MGGAC gives neutral thallium on the chromium site (Tl_Cr) in Cr2Tl2BaO8 (R-3m) (calculated in a cell of 26 atoms) (remark: doubtful) a total spin moment ms of the cell of 0.125 μB and a largest local magnetic moment (spin contribution) of 0.039 μB.